Calculated properties

At the transition-state theory on optB88-vdW//r²SCAN+rVV10 (no better than guessing on published processes) level, the initial uptake of tetrakis(dimethylamido)hafnium after the inhibitor (dimethylamino)trimethylsilane (100 Pa; a layer with a one-molecule gap in each cell wherever it stays) on clean TiN(100) vs. a-HfO2 with 6.7 OH/nm² (precursor partial pressure 10 Pa) (remark: r2SCAN+rVV10 missed its lab check on sticking probabilities; first steps on ideal surfaces, not a film's selectivity; one patch of a glass that a learned potential made; this approach missed its lab check on selectivity; uptake on HfO2 is rough; uptake on TiN(100) may be too high) shows a log10 of the uptake rate on TiN(100) over that on HfO2 (150 °C) of 0.0 and a log10 of the uptake rate on TiN(100) over that on HfO2 (250 °C) of 0.1.